aqueous [SiO2F2]²⁻, tetrahedral, singlet by ωB97M-V/SMD//B3LYP-D4 with no outer waters => Si partial atomic charge (IAO) 1.85 e, IAO charge per coordinated F (avg.) -0.65 e, mean IAO partial charge per oxo oxygen -1.28 e
methylated amorphous SiO2 with 2.8 Si-CH3/nm² and 1.4 OH/nm² (model of SiOCH), reaction Ru(chd)(CO)3 → Ru(chd)(CO)2* + CO (Ru(chd)(CO)3 = tricarbonyl(1,3-cyclohexadiene)ruthenium) at a full inhibitor layer of (dimethylamino)trimethylsilane (bound by SiMe3(NMe2) + H* → SiC3H9* + C2H7N; 0.7 per nm²), 10 Pa gas pressure, 1.45 nm² cell by transition-state theory on HSE06-D3(BJ)//r²SCAN+rVV10 (remark: not checked against measurements; a product has no bond to the surface, and might desorb; one patch of a glass that a learned potential made; the slab may have a lower form; with estimated vibrations) => log10 of the reverse rate constant in s⁻¹ at 250 °C 12.3, Arrhenius desorption energy E_des of the gaseous product, T = 250 °C 0.20 eV, log10 of the rate coefficient for desorption of the gaseous product in s⁻¹ at 250 °C 12.7
surface reaction Hf(NH)Cl4_ads → HfCl4_ads + NH_ads at the Hf/N-terminated (100) surface of HfN by rev-vdW-DF2 (remark: this method puts whole depositions too far uphill; the program warned about an electronic state) => ΔE of reaction with adsorbates at infinite separation 1.02 eV
O-vacancy defect near the interface of an amorphous ZrO2 film on amorphous Al2O3, distance to interface 2 = 1.1 Å, in a-Al2O3, nearest neighbors 2 × Al, 1 × Zr by TASK (remark: one site in one model; a metastable level in HSE06; the same calculation in HSE06 missed its lab check) => +1/0 CTL referenced to the VBM of amorphous ZrO2 3.29 eV
wurtzite-phase ZnO, stress-free, uniform polarization reversal through the layered hexagonal structure by r²SCAN+rVV10 (remark: not checked against measurements) => barrier height for polarization switching 107.6 meV per formula unit
the aqueous cleavage of the Si-F bond of Si(OSiH3)(OH)2-F (a cluster model of fluorinated SiO2) by acid hydrolysis with H3O⁺, 3 further explicit waters, etchant at 1 mol/L, associative path by B3LYP-D4/C-PCM (remark: this method missed its lab check; probably too high, as the hydronium must stay beside the bond) => rise in G at 25 °C evaluated between the same two points as the ωB97M-V barrier 103.6 kJ mol⁻¹
C2H4 adsorbed on amorphous InGaZnO4 with 6.9 OH per nm², coverage 0.86 per nm², intact by r²SCAN+rVV10 (remark: not checked against measurements; one small patch, and a learned potential made the glass; the surface is metastable, as it has a lower form; a bond of the surface opens) => E_ads (negative for stable adsorption) -0.80 eV
reaction TiBr4(g) + 3/2 SiH3Cl(g) → TiSi(s) + 1/2 SiHCl3(g) + 4 HBr(g) by optB88-vdW//rev-vdW-DF2 (remark: this method missed its lab check, putting depositions too far uphill) => electronic reaction energy ΔE_r 3.50 eV, reaction Gibbs energy at 200 °C with all gaseous species at partial pressures of 1 bar 2.30 eV, reaction Gibbs energy at 300 °C with all gaseous species at partial pressures of 1 bar 2.08 eV, reaction Gibbs energy at 400 °C with all gaseous species at partial pressures of 1 bar 1.85 eV
clean (0001) facet of α-phase Al2O3, ordered monolayer of the amine C10H6F17N (R-NH2 → RNH2*, R = 1H,1H,2H,2H-perfluorodecyl), coverage 2.56 molecules nm⁻², 1 per surface cell by rev-vdW-DF2 => N_gauche in the tails 1 per cell, average number of bonds anchoring the adsorbate to the surface 1 per molecule, distance from the adsorbed molecule's N to the surface Al it is bonded to 2.03 Å
gas-phase abstraction Ru(PhEt)(chd) + CH3 → Ru(cyclo[CH2CHCHCHCHCH])(PhEt) + CH4, PhEt: ethylbenzene, chd: 1,3-cyclohexadiene by r²SCAN-D4//ωB97X-D3(BJ) (remark: the same calculation in ωB97M-V missed its lab check on transition metals' reaction enthalpies) => 298 K reaction enthalpy -75.5 kJ mol⁻¹
surface reaction cyclo[C(CH2CH3)(SiI2)CHCHCHCH](ads) → EtCp(ads) + SiI2(ads) on Si-terminated IrSi(011) (b < a < c setting) by r²SCAN+rVV10//rev-vdW-DF2 (remark: not checked against measurements) => ΔE of reaction with adsorbates at infinite separation 0.07 eV
additional H atom in a-TaN, in the deepest energy well of each simulation box, averaged over boxes by r²SCAN (remark: a learned potential made the glass) => distance from H to the nearest host atom 1.88 Å, coordination number of H 2.7
the reaction Ni(CH2CHCH2)(Cp)* → Ni(cyclo[CCHCHCHCH])(CH2CHCH2)* + H* on Ni-terminated δ-Ni2Si(100) (axes b < a < c) by harmonic transition-state theory on r²SCAN+rVV10//rev-vdW-DF2 (remark: the same calculation in rev-vdW-DF2 missed its lab check on barriers; close to its periodic image, so may depend on the cell's size; the barrier may be too low, as DFT didn't follow the whole path) => log10 of the forward rate coefficient in s⁻¹ at 200 °C -0.2, log10 of the forward rate coefficient in s⁻¹ at 300 °C 2.2, log10 of the forward rate coefficient in s⁻¹ at 400 °C 3.9, lg(k_rev/s⁻¹) at 300 °C, site-normalised, unit coverages 1.8, log10 of the fraction of gas-phase collisions with the surface that lead to reaction at 300 °C 0.0
a free-standing (101) film of 8 cation layers cut from polar orthorhombic (Pca21) Hf0.5Zr0.5O2, polar axis c, Hf and Zr in alternate planes, with 1 × (O replaced by 2 F) on each face per 37 Å² cell by LDA on r²SCAN+rVV10 geometries (remark: not checked against measurements) => bulk energy difference ΔE, parent phase minus monoclinic (P21/c) phase 43.3 meV per cation
Ga-doped rutile TiO2 with 2 Ga replacing Ti and 1 O vacancy per 24 formula units, lowest arrangement found, stress-free, space group Amm2, the ideal rutile cell's axes a ≤ b by GGA-PBEsol (remark: not checked against measurements; its symmetry isn't settled; undoped rutile TiO2 comes out much too soft; includes local shifts around the defects) => polar displacement parallel to a averaged over titanium sites 0.014 Å, average polar displacement of Ti along b 0.014 Å, average polar displacement of Ti along c 0.000 Å, polarization P from ionic displacements and formal charges 0.7 μC cm⁻²
clean Cu(111), As atom (bonded to 3 H, and to Cu of the surface) of intact adsorbed AsH3, adsorbate coverage of 1.14 per nm² by PBEsol ΔSCF on r²SCAN+rVV10 geometries (remark: its lab check passed, but had no case like this; its calibration, in a metal, may not carry over) => E_B(As 3d5/2) (E_F = 0, calibrated to one experimental line) 42.58 eV
gaseous AlMe2(OtBu), name: (tert-butoxo)dimethylaluminium by ωB97M-V//ωB97X-D3(BJ) (remark: the ion is at best metastable) => Al-centred 3p character of the orbital holding the additional electron in the structurally relaxed anion 43 %, Al-centred 3s character of the orbital holding the additional electron in the structurally relaxed anion 17 %, H-centred 1s character of the orbital holding the additional electron in the structurally relaxed anion 7 %, C-centred 2p character of the orbital holding the additional electron in the structurally relaxed anion 6 %, C-centred 2s character of the orbital holding the additional electron in the structurally relaxed anion 4 %, proportion of the added electron's orbital lying outside the occupied shells of the free atoms at the optimized anion geometry 19 %
Ni(CO)4 adsorbed on bare NiAl(110), coverage 1.08 per nm², intact by r²SCAN+rVV10 (remark: partly dissociated, with a bond stretched by over 18%; at best metastable, as a reacted form is lower in r2SCAN+rVV10) => length of the shortest adsorbate-to-surface Ni-Al bond 2.67 Å, minimum Ni–Ni bond length, adsorbate to surface 2.51 Å, length of the shortest adsorbate-to-surface C-Ni bond 1.78 Å, largest Δd(Ni-C) on adsorption 0.343 Å, largest Δd(C-O) on adsorption 0.026 Å
polar orthorhombic (Pca21) Hf0.5Zr0.5O2 with Ce on 6.25% of the cation sites, (001) film at +2% biaxial strain, one quasi-random Hf15Zr15Ce2O64 cell, uniform polarization reversal through the tetragonal structure by HSE06 on r²SCAN+rVV10 geometries (remark: the tetragonal structure is no minimum here, so the path may pass by others) => calculated band gap (at the transition state) 4.10 eV
reaction Mo((CH3)3CN)(N(CH3)2)2* → Mo(N(CH3)2)2* + (CH3)3CN* on Si-terminated hexagonal MoSi2(10-11) by harmonic transition-state theory on RPBE//rev-vdW-DF2 (remark: the saddle has no imaginary mode on a rigid slab) => log10 of the forward rate coefficient in s⁻¹ at 200 °C 8.3, log10 of the forward rate coefficient in s⁻¹ at 300 °C 9.1, log10 of the forward rate coefficient in s⁻¹ at 400 °C 9.6, lg(k_rev/s⁻¹) at 300 °C, site-normalised, unit coverages 2.4
the aqueous cleavage of the Si-C bond of SiF3-CH3 (a cluster model of a low-k organosilicate) by acid hydrolysis with H3O⁺, 1 further explicit water, etchant at 1 mol/L, associative path by DLPNO-CCSD(T)/CBS//B3LYP-D4 plus ωB97M-V/SMD solvation (remark: this method missed its lab check; with so few waters the separated reactants lie too high, so the etchant seems too reactive) => Gibbs free energy of association of the separated reactants into the reactant complex at 25 °C 35.9 kJ mol⁻¹, free energy of the adduct intermediate relative to the isolated reactants at 25 °C 79.1 kJ mol⁻¹, Gibbs energy of the second transition state relative to the separated reactants (Si-O forms, Si-C breaks and H transfer, 25 °C) 210.5 kJ/mol
amorphous indium gallium zinc oxide with an atomic ratio of In:Ga:Zn = 4:2:3, Ga atom (bonded to 4 O at 1.80 to 1.91 Å), defect-free, melt-quenched sample 6 by HSE06 on r²SCAN geometries (remark: such values missed their lab check; a learned potential made the glass) => NQCC C_Q for Ga-71 -18.7 MHz
gas-phase dissociative ionization e⁻ + SiH2(OtBu) → SiH(OtBu)⁺ + H + 2 e⁻ by CCSD(T)//ωB97X-D3(BJ) (remark: not checked against measurements) => thermochemical threshold at 0 K 10.40 eV
rutile-structured TiO2 with Ba-for-Ti and F-for-O substitutions (1 and 2, respectively, per 8-f.u. supercell), energetically preferred among the configurations studied, mechanically free, space group No. 44 (Imm2) by r²SCAN+rVV10 (remark: not checked against measurements; the rutile cell is partly reconstructed) => CN_eff(Ba) 5.7, maximum Ba displacement from the ideal position 0.71 Å, maximum O displacement from the ideal position 0.72 Å, maximum F displacement from the ideal position 0.46 Å